First-principles data

| Crystal | Space group | Functional | Remark | Formation energy from the elements [eV/atom] |
|---|---|---|---|---|
| LuNaCs<sub>2</sub>I<sub>6</sub> | No. 225 | GGA-PBEsol | - | -1.61 |
| Ti3W | Amm2 | HSE | doubtful: it includes the strain energy of another functional's geometry | 0.09 |
| InHCl | No. 139 | WC | - | -0.49 |
| AgLuFr<sub>2</sub>I<sub>6</sub> | No. 225 | PET-MAD-S 1.6 (machine-learned potential) | - | -1.53 |
| BiBa<sub>2</sub>K<sub>2</sub>Sb | No. 115 | HSE | - | -0.86 |
| Pb<sub>2</sub>AcAgSe<sub>4</sub> | No. 139 | PBEsol+SOC | doubtful: it includes the strain energy of another functional's geometry | -0.81 |
| HfNbMo2C4 | Cmmm | HSE | doubtful: it includes the strain energy of another functional's geometry | -0.33 |
| AuRhNb | No. 107 | AM05 | doubtful: it includes the strain energy of another functional's geometry | -0.32 |
| In2SeI4 | I4/mmm | r²SCAN | - | -0.39 |
| PbInScCl<sub>6</sub> | No. 149 | r²SCAN | - | -1.76 |
| NiLaSi | No. 109 | MACE-MPA-0 (machine-learned potential) | - | -0.73 |
| AlSe | R-3m | rev-vdW-DF2 | - | -0.76 |